Crystal, Space group, System, Theory, Remark, Result, expt.
SnCdZnTe3, P3m1, -, PBEsol+D3(BJ), -, hole mass (harmonic mean over directions) 0.394 m_e, -
TiSi₃C₄, "P4̄m2, no. 115", "+2% (001) biaxial strain, out-of-plane dimension fixed", GGA-PBE, -, "hole mass (harmonic mean over directions) 0.670 m_e; energy relative to the unstrained cell 11.66 meV/atom; mean in-plane stress, positive in tension 8.402 GPa", -
ScAlAs₂, "P3m1, no. 156", -, WC, doubtful, hole mass (harmonic mean over directions) 2.015 m_e, -
YScN₂, "P4̄m2, no. 115", -, GGA-PBEsol, -, hole mass (harmonic mean over directions) 1.246 m_e; shear modulus (Hill average) 35.35 GPa; Young's modulus (Hill average) 97.38 GPa; elastic constant C11 197.8 GPa; elastic constant C12 82.83 GPa, -
CdZnTe₂, "P3m1, no. 156", -, GGA-PBEsol, -, hole mass (harmonic mean over directions) 0.182 m_e; shear modulus (Hill average) 17.54 GPa; Young's modulus (Hill average) 46.52 GPa; elastic constant C11 67.47 GPa; elastic constant C12 33.91 GPa, -
GaAl₃Sb₄, "P3m1, no. 156", -, GGA-PBEsol, -, hole mass (harmonic mean over directions) 0.137 m_e, -
AlB₂N₃, "I4̄m2, no. 119", "(001) biaxial strain, ε = -1.6%", GGA-PBEsol, doubtful, hole mass (harmonic mean over directions) 0.774 m_e, -
CaF₂, "Fm3̄m, no. 225", -, GGA-PBEsol, -, hole mass (harmonic mean over directions) 1.901 m_e; shear modulus (Hill average) 42.11 GPa; Young's modulus (Hill average) 108.8 GPa; elastic constant C11 166.0 GPa; elastic constant C12 48.18 GPa, "shear modulus 40.9 GPa (polycrystal), Young's modulus 96 GPa, C11 164.4 GPa (single crystal, 293 K, ultrasonic), C12 44.8 GPa (single crystal)"
2H-SnS₂, -, "(0001) biaxial strain, ε = +1%", DFT-LDA, -, hole mass (harmonic mean over directions) 0.505 m_e, -
SnGe₄Si, "I4̄m2, no. 119", -, LAK, -, hole mass (harmonic mean over directions) 0.088 m_e, -
half-Heusler HfNiSi, -, -, DFT-LDA, -, hole mass (harmonic mean over directions) 0.744 m_e; shear modulus (Hill average) 98.92 GPa; Young's modulus (Hill average) 250.4 GPa; elastic constant C11 312.2 GPa; elastic constant C12 111.1 GPa, -
LiO₃Br, "R3m, no. 160", -, PBE+D3, -, hole mass (harmonic mean over directions) 1.347 m_e, -